Calculated properties

* cubic Ag3NaSe4Ti [P-43m, No. 215]: GW (G0W0@HSE06) calculated band gap 2.5 eV
* orthorhombic MoW2 [Cmcm, No. 63]: DFT-HSE06 calculated band gap 0.0 eV